crystal & space group & system & method & remark & result \\
\hline
monoclinic Bi2Te2O5(TeO3)2 & P2_1/c, no. 14 & conduction electrons & HSE & - & S (900 K, doping 1e+18 cm⁻³) -717 uV/K; S (900 K, doping 1e+19 cm⁻³) -519 uV/K; S (900 K, doping 1e+20 cm⁻³) -322 uV/K; S (900 K, doping 1e+21 cm⁻³) -134 uV/K \\
orthorhombic ordered Na0.5Li1.5Si3 & Pnma, no. 62 & hole transport & r2SCAN + spin-orbit coupling & The undoped crystal's own electrons and holes change the coefficient by 10 μV/K or more up to 10¹⁸ per cm³ at 300 K, up to 10¹⁹ at 600 K and up to 10²⁰ at 900 K, and the second set's often at heavier doping and lower temperature too. Those values hang on the gap, and on giving electrons and holes the same relaxation time. r2SCAN usually makes a gap too narrow. HSE06 gives these bands a gap of 0.47 eV & S (900 K, doping 1e+18 cm⁻³) 13 uV/K; S (900 K, doping 1e+19 cm⁻³) 54 uV/K \\
BaZnGe & P63/mmc & electrons & HSE06 + spin-orbit coupling & - & S (900 K, doping 1e+19 cm⁻³) -1 uV/K; S (900 K, doping 1e+20 cm⁻³) -5 uV/K \\
cubic Zn4P6N12Te & I-43m, no. 217 & hole transport & HSE06 + spin-orbit coupling & - & S (900 K, doping 1e+18 cm⁻³) 814 uV/K; S (900 K, doping 1e+19 cm⁻³) 616 uV/K; S (900 K, doping 1e+20 cm⁻³) 417 uV/K; S (900 K, doping 1e+21 cm⁻³) 215 uV/K \\
TaS3 & P21/m & holes & r2SCAN + spin-orbit coupling & The undoped crystal's own electrons and holes change the coefficient by 10 μV/K or more up to 10¹⁹ per cm³ at 300 K, up to 10²⁰ at 600 K and up to 10²⁰ at 900 K, and the second set's often at heavier doping and lower temperature too. Those values, of which some even have their sign reversed, hang on the gap, and on giving electrons and holes the same relaxation time. r2SCAN usually makes a gap too narrow. HSE06 gives these bands a gap of 0.49 eV & S (900 K, doping 1e+18 cm⁻³) -13 uV/K; S (900 K, doping 1e+19 cm⁻³) -3 uV/K \\
Bi2TeS2 & R3m & holes & r2SCAN + spin-orbit coupling & The undoped crystal's own electrons and holes change the coefficient by 10 μV/K or more up to 10¹⁸ per cm³ at 300 K, up to 10¹⁹ at 600 K and up to 10²⁰ at 900 K, and the second set's often at heavier doping and lower temperature too. Those values, of which some even have their sign reversed, hang on the gap, and on giving electrons and holes the same relaxation time. r2SCAN usually makes a gap too narrow. HSE06 gives these bands a gap of 0.31 eV & S (900 K, doping 1e+19 cm⁻³) 32 uV/K \\
rhombohedral Pb5I2F8 & R3m, no. 160 & hole transport & r2SCAN + spin-orbit coupling & - & S (900 K, doping 1e+18 cm⁻³) 620 uV/K; S (900 K, doping 1e+19 cm⁻³) 423 uV/K; S (900 K, doping 1e+20 cm⁻³) 234 uV/K; S (900 K, doping 1e+21 cm⁻³) 115 uV/K \\
triclinic CuP10 & P-1, no. 2 & conduction electrons & HSE06 + spin-orbit coupling & - & S (900 K, doping 1e+21 cm⁻³) -101 uV/K \\
rhombohedral Sb2TeSe2 & R3m, no. 160 & conduction electrons & HSE06 + spin-orbit coupling & - & S (900 K, doping 1e+18 cm⁻³) -2 uV/K \\
tetragonal MgP2 & P4_32_12, no. 96 & conduction electrons & HSE06 + spin-orbit coupling & - & S (900 K, doping 1e+18 cm⁻³) -651 uV/K; S (900 K, doping 1e+19 cm⁻³) -453 uV/K; S (900 K, doping 1e+20 cm⁻³) -258 uV/K; S (900 K, doping 1e+21 cm⁻³) -100 uV/K \\
trigonal MgSb4Te7 & P-3m1, no. 164 & hole transport & r2SCAN + spin-orbit coupling & The undoped crystal's own electrons and holes change the coefficient by 10 μV/K or more up to 10¹⁸ per cm³ at 300 K, up to 10¹⁹ at 600 K and up to 10²⁰ at 900 K, and the second set's often at heavier doping and lower temperature too. Those values, of which some even have their sign reversed, hang on the gap, and on giving electrons and holes the same relaxation time. r2SCAN can close a real gap. HSE06 gives these bands a gap of 0.12 eV & S (900 K, doping 1e+18 cm⁻³) -2 uV/K; S (900 K, doping 1e+19 cm⁻³) 42 uV/K; S (900 K, doping 1e+21 cm⁻³) 102 uV/K \\
monoclinic AsTeSe3 & P2_1/m, no. 11 & hole transport & r2SCAN + spin-orbit coupling & The undoped crystal's own electrons and holes change the coefficient by 10 μV/K or more up to 10²¹ per cm³ at 300 K, up to 10²¹ at 600 K and up to 10²¹ at 900 K, and the second set's often at heavier doping and lower temperature too. Those values hang on the overlap, and on giving electrons and holes the same relaxation time. r2SCAN can close a real gap. HSE06 gives these bands no gap & S (900 K, doping 1e+21 cm⁻³) 0 uV/K \\
(NH4)2NaInF6 & Fm-3m & holes & HSE06 + spin-orbit coupling & The holes are so heavy that they may hop rather than move in bands, which the calculation assumes & S (900 K, doping 1e+18 cm⁻³) 958 uV/K; S (900 K, doping 1e+19 cm⁻³) 760 uV/K; S (900 K, doping 1e+20 cm⁻³) 561 uV/K; S (900 K, doping 1e+21 cm⁻³) 362 uV/K \\
AuTe2Cl & Cmcm & holes & HSE06 + spin-orbit coupling & - & S (900 K, doping 1e+18 cm⁻³) 2 uV/K \\
orthorhombic Ba2CaPd3O6 & Fmmm, no. 69 & conduction electrons & HSE06 + spin-orbit coupling & - & S (900 K, doping 1e+18 cm⁻³) -812 uV/K; S (900 K, doping 1e+19 cm⁻³) -614 uV/K; S (900 K, doping 1e+20 cm⁻³) -415 uV/K; S (900 K, doping 1e+21 cm⁻³) -215 uV/K \\
orthorhombic Cs2LiVS4 & Fddd, no. 70 & conduction electrons & HSE06 + spin-orbit coupling & - & S (900 K, doping 1e+18 cm⁻³) -727 uV/K; S (900 K, doping 1e+19 cm⁻³) -529 uV/K; S (900 K, doping 1e+20 cm⁻³) -334 uV/K; S (900 K, doping 1e+21 cm⁻³) -159 uV/K \\
6H-ZnSe & P6_3mc, no. 186 & hole transport & HSE06 + spin-orbit coupling & - & S (900 K, doping 1e+19 cm⁻³) 445 uV/K; S (900 K, doping 1e+21 cm⁻³) 108 uV/K \\
FeTiTe & F-43m & electrons & HSE06 + spin-orbit coupling & - & S (900 K, doping 1e+18 cm⁻³) -916 uV/K; S (900 K, doping 1e+19 cm⁻³) -718 uV/K; S (900 K, doping 1e+20 cm⁻³) -520 uV/K; S (900 K, doping 1e+21 cm⁻³) -321 uV/K \\
Zn4InGaO7 & P63/mmc & electrons & r2SCAN + spin-orbit coupling & - & S (900 K, doping 1e+20 cm⁻³) -93 uV/K \\
BaRh2Si9 & C2/c & holes & HSE06 + spin-orbit coupling & - & S (900 K, doping 1e+18 cm⁻³) 95 uV/K \\
CaSO4·2H2O & C2/c & holes & HSE06 + spin-orbit coupling & The holes are so heavy that they may hop rather than move in bands, which the calculation assumes & S (900 K, doping 1e+18 cm⁻³) 910 uV/K; S (900 K, doping 1e+19 cm⁻³) 711 uV/K; S (900 K, doping 1e+20 cm⁻³) 513 uV/K; S (900 K, doping 1e+21 cm⁻³) 315 uV/K \\
tetragonal BaInGeF & P4/nmm, no. 129 & conduction electrons & HSE06 + spin-orbit coupling & - & S (900 K, doping 1e+21 cm⁻³) -2 uV/K \\
monoclinic Bi3AsSe3 & P2_1/m, no. 11 & hole transport & r2SCAN + spin-orbit coupling & The undoped crystal's own electrons and holes change the coefficient by 10 μV/K or more up to 10¹⁹ per cm³ at 300 K, up to 10²⁰ at 600 K and up to 10²⁰ at 900 K, and the second set's often at heavier doping and lower temperature too. Those values, of which some even have their sign reversed, hang on the gap, and on giving electrons and holes the same relaxation time. r2SCAN usually makes a gap too narrow. HSE06 gives these bands a gap of 0.04 eV & S (900 K, doping 1e+18 cm⁻³) -53 uV/K; S (900 K, doping 1e+19 cm⁻³) -37 uV/K; S (900 K, doping 1e+20 cm⁻³) 94 uV/K \\
Ruddlesden-Popper Ba3Zr2S7 & I4/mmm, no. 139 & hole transport & HSE06 + spin-orbit coupling & - & S (900 K, doping 1e+18 cm⁻³) 715 uV/K; S (900 K, doping 1e+19 cm⁻³) 566 uV/K; S (900 K, doping 1e+20 cm⁻³) 371 uV/K \\